Calculated properties

| crystal | symmetry | case | theory | remark | unpaired-electron count n$_{unp}$ at a net charge of 0 | unpaired-electron count n$_{unp}$ at a net charge of -1 |
|---|---|---|---|---|---|---|
| In2Se3 | Cc | Zn on In's site, site 4a at 0.03 0.26 0.5 | r²SCAN+rVV10 with HSE06 band edges | further charges may be stable | 1 | 0.00 |